DFT results

- CaPdBN (P4/nmm): HSE06 (remark: doubtful: it includes the strain energy of another functional's geometry) E_f -0.99 eV per atom
- Pb3SnS2Se2 (Pmm2): HSE06 calculated Eg (direct) 0.378 eV
- ZnLa2MnO6 (R-3): B3LYP maximum spin magnetic moment on a single atom 2.665 μ_B
- Sr3Fe2PbO9 (P-3m1): GGA-PBEsol E_f -1.93 eV per atom